First-principles data

1. chalcopyrite CuAlSe₂: GLLB-SC calculated band gap 2.51 eV [measured: band gap = 2.65 eV (chalcopyrite, 110 K, direct)]